Computed values

| Compound | Symmetry | System | Theory | Remark | Result |
|---|---|---|---|---|---|
| ZrTi2N3 | P-3m1 | (10-10) surface, 10.6 Å film | PBEsol | - | DOS within ~0.2 eV of EF 0.487 states/eV per atom |
| KFe2As2 | I4/mmm | (101) surface, 7.2 Å film | PBEsol | - | DOS within ~0.2 eV of EF 0.774 states/eV per atom; near-EF spin polarization -49.50 %; largest on-site spin moment 2.505 μB |
| 3R-NbS₂ | - | 2D sheet, layer number N = 1 | r2SCAN+rVV10 | - | DOS within ~0.2 eV of EF 0.914 states/eV per atom |
| Fe2Si | P-3m1 | (10-10) surface, 13.6 Å film | PBE | - | DOS within ~0.2 eV of EF 0.668 states/eV per atom; near-EF spin polarization 8.88 %; largest on-site spin moment 2.542 μB |
| Hf3Ge2 | P4/mbm | (100) surface, 10.8 Å film | PBE | - | DOS within ~0.2 eV of EF 0.878 states/eV per atom |
| WP2 | Cmc21 | (010) surface, 11.2 Å film | RPBE | - | DOS within ~0.2 eV of EF 0.367 states/eV per atom |
| Fe3NiP2 | Pmn21 | (100) surface, 7.0 Å film | r²SCAN | - | DOS within ~0.2 eV of EF 0.575 states/eV per atom; near-EF spin polarization -17.86 %; largest on-site spin moment 2.737 μB |
| α-ThSi2-type LaSi₂ (100) | - | 8.5-Å-thick slab | PBEsol | doubtful | DOS within ~0.2 eV of EF 0.660 states/eV per atom |